{"compound": "SrLaCu₂Sb₂", "space_group": "P3̄m1, trigonal", "method": "MACE-MPA-0 (machine-learned potential)", "E_form [eV/atom]": -0.8}
{"compound": "Ag5Al", "space_group": "P-3m1", "system": "(11-20) surface, 8.7 Å film", "method": "HSE06", "remark": "doubtful: it includes the strain energy of another functional's geometry", "γ_surf [J/m^2]": 0.9}
{"compound": "Ca₄Sb₂N(100) surface", "space_group": "I4/mmm, tetragonal", "system": "thickness t = 4.7 Å", "method": "r²SCAN", "workfunction [eV]": 4.0}
{"compound": "PdNi5", "space_group": "P-62m", "method": "LDA", "remark": "doubtful: it includes the strain energy of another functional's geometry", "E_form [eV/atom]": 0.1}
{"compound": "Mg₃ZnSn₂O₈", "space_group": "Imm2, orthorhombic", "system": "neutral Zn_Mg (4-fold site), 28-atom host supercell, chemical potentials taken from the elemental phases", "method": "HSE06", "formation energy E_f [eV]": 2.5}
{"compound": "CsLiCd₃O₄", "space_group": "Cm, monoclinic", "method": "PBEsol+D3(BJ)", "remark": "doubtful: it includes the strain energy of another functional's geometry", "E_form [eV/atom]": -1.3}
{"compound": "Y₆Au₅Sn", "space_group": "Cmmm, orthorhombic", "method": "PBEsol", "mean atomic volume [Å3/atom]": 23}
{"compound": "HfZrSn", "space_group": "Pnma, orthorhombic", "system": "neutral Hf_Sn, calculated in a cell of 24 atoms", "method": "AM05", "mean density of states in a window of roughly ±0.4 eV centred on E_F [states/eV per atom]": 0.850}
{"compound": "Ti₄AlCNO", "space_group": "Imm2, orthorhombic", "method": "r²SCAN", "E_form [eV/atom]": -1.6}
{"compound": "Hf₄ZrS₁₀", "space_group": "P3̄m1, trigonal", "system": "Sn_Hf (site 2 of 2), 1-in-12 replacement", "method": "r2SCAN+D3(BJ)", "cell length a [Å]": 3.641, "unit-cell parameter c [Å]": 29.39, "mean distance between the dopant and its 6 nearest neighbours [Å]": 2.565, "relative change in volume per atom [%]": 0.313}
{"compound": "CaIr₂O₆", "space_group": "P3̄1m, trigonal", "method": "PBEsol", "remark": "doubtful; without LO-TO splitting", "top zone-centre optical mode [cm-1]": 635}
{"compound": "MgZn₂S₂Se", "space_group": "P3m1, trigonal", "method": "TASK", "calculated largest spacing between adjacent energy levels near the Fermi level [eV]": 3.543, "calculated E_gap (HOMO-LUMO) [eV]": 3.543}